According to DFT (PBE), an atomically thin sheet of Hf$_{3}$SnSe$_{2}$S$_{6}$ (+3% in-plane biaxial strain) has an energy relative to the unstrained cell of 17.58 meV/atom and a mean in-plane stress, positive in tension of 2.206 N/m.
At the MACE-MPA-0 (machine-learned potential) level, monoclinic ZrW$_{4}$Ti$_{3}$Si$_{8}$ (Pm, No. 6) (uniaxial strain ∥ [100]: +1.5%, transverse dimensions constant) (remark: doubtful: it relaxed to a cell whose proportions differ from the given one's by over 8%) shows an energy relative to the unstrained cell of 2.364 meV/atom and a uniaxial stress, positive in tension of 3.304 GPa.
At the DFT (PBEsol) level, In2Ga2P3Sb (Amm2) (+4.5% shear strain between [001] and [010]) shows an energy relative to the unstrained cell of 6.623 meV/atom and a shear stress of 1.903 GPa.
At the optB88-vdW level, monoclinic HfPtS$_{4}$ (P2/m, No. 10) (under biaxial strain of -2.4% in the (100) plane) shows an energy relative to the unstrained cell of 11.60 meV/atom and a mean in-plane stress, positive in tension of -3.766 GPa.
At the SevenNet-0 (machine-learned potential) level, Si3Ge2Sn (P3m1) (+2.4% biaxial strain in the (10-10) plane, other dimensions held) shows an energy relative to the unstrained cell of 11.60 meV/atom and a mean in-plane stress, positive in tension of 3.127 GPa.
According to DFT (PBE), AuSbTe2 (R3m) (-0.5% biaxial strain in the (0001) plane) (remark: doubtful) has an energy relative to the unstrained cell of 0.113 meV/atom.
According to PET-MAD-S 1.6 (machine-learned potential), rhombohedral Sc$_{2}$InAlN$_{4}$ (R3m, No. 160) (under biaxial strain of +1% in the (0001) plane) has an energy relative to the unstrained cell of 3.367 meV/atom and a mean in-plane stress, positive in tension of 4.917 GPa.
According to PBE+D3, orthorhombic BiSbO$_{4}$ (Cmmm, No. 65) (+0.8% [001] uniaxial strain) has an energy relative to the unstrained cell of 0.595 meV/atom and a uniaxial stress, positive in tension of 1.589 GPa.
According to DFT (PBEsol), GeSiN2O (Cc) (+0.5% biaxial strain in the (001) plane) has an energy relative to the unstrained cell of 0.477 meV/atom and a mean in-plane stress, positive in tension of 1.331 GPa.
According to optB88-vdW, Sr2ZrTiO6 (P4/mcc) (+2% biaxial strain in the (001) plane) has an energy relative to the unstrained cell of 9.157 meV/atom and a mean in-plane stress, positive in tension of 5.552 GPa.
According to DFT (PBEsol), willemite-II Si$_{3}$N$_{4}$ (under biaxial strain of -2% in the (001) plane) has an energy relative to the unstrained cell of 8.524 meV/atom and a mean in-plane stress, positive in tension of -6.894 GPa.
At the PET-OMat-S (machine-learned potential) level, Na2ZnBr4 (Pnma) (-1.6% biaxial strain in the (001) plane) shows an energy relative to the unstrained cell of 1.088 meV/atom and a mean in-plane stress, positive in tension of -0.356 GPa.
According to PET-OMAD-S (machine-learned potential), GaAlN2 (P3m1) (-2% biaxial strain in the (0001) plane) has an energy relative to the unstrained cell of 12.06 meV/atom and a mean in-plane stress, positive in tension of -9.073 GPa.
According to optB88-vdW, trigonal Se (P3$_{2}$21, No. 154) (under biaxial strain of +1.6% in the (0001) plane) has an energy relative to the unstrained cell of 0.867 meV/atom and a mean in-plane stress, positive in tension of 0.393 GPa.
At the PET-OMat-S+D3(BJ) (machine-learned potential) level, orthorhombic Pb$_{3}$ZrTi$_{2}$O$_{9}$ (Pmm2, No. 25) (under biaxial strain of +1.5% in the (100) plane) shows an energy relative to the unstrained cell of 2.970 meV/atom and a mean in-plane stress, positive in tension of 2.223 GPa.
At the DFT (r2SCAN) level, La2Zr2O7 (Fd-3m) (+3% uniaxial strain along [001]) shows an energy relative to the unstrained cell of 8.439 meV/atom and a uniaxial stress, positive in tension of 6.530 GPa.
According to SevenNet-l3i5 (machine-learned potential), monoclinic Ta$_{2}$NbVO$_{10}$ (Pm, No. 6) (+1.5% [001] uniaxial strain) has an energy relative to the unstrained cell of 1.811 meV/atom and a uniaxial stress, positive in tension of 2.773 GPa.
According to DFT (LDA), rhombohedral YAlO$_{3}$ (R$\bar{3}$c, No. 167) (under biaxial strain of +1% in the (0001) plane) has an energy relative to the unstrained cell of 3.132 meV/atom and a mean in-plane stress, positive in tension of 5.098 GPa.
At the MACE-MPA-0 (machine-learned potential) level, tetragonal TaNbCN (P4/mmm, No. 123) (under biaxial strain of -2.4% in the (001) plane) shows an energy relative to the unstrained cell of 32.72 meV/atom and a mean in-plane stress, positive in tension of -20.62 GPa.
According to GFN1-xTB (tight binding), trigonal WMo$_{3}$S$_{4}$Se$_{4}$ (P3m1, No. 156) (+5.4% [11$\bar{2}$0]/[1$\bar{1}$00] shear strain) has an energy relative to the unstrained cell of 9.962 meV/atom and a shear stress of 3.192 GPa.
At the MACE-MPA-0+D3(BJ) (machine-learned potential) level, Mo2S3Se (P3m1) (+1.5% uniaxial strain along [1-100]) shows an energy relative to the unstrained cell of 3.221 meV/atom and a uniaxial stress, positive in tension of 3.714 GPa.
According to PET-MAD-S 1.6 (machine-learned potential), a sheet of NbMoS4 (+1.5% uniaxial strain in its plane, at right angles to a shortest lattice vector, other dimensions held) has an energy relative to the unstrained cell of 2.158 meV/atom and a uniaxial stress, positive in tension of 1.487 N/m.
According to r2SCAN+D4, rhombohedral CuHFCl (R3m, No. 160) (under biaxial strain of -1% in the (0001) plane) has an energy relative to the unstrained cell of 0.964 meV/atom and a mean in-plane stress, positive in tension of -0.917 GPa.
At the PBE+D3(BJ) level, trigonal HfZrO$_{4}$ (P$\bar{3}$m1, No. 164) (+2.25% [1$\bar{1}$00]/[11$\bar{2}$0] shear strain) shows an energy relative to the unstrained cell of 3.057 meV/atom and a shear stress of 3.099 GPa.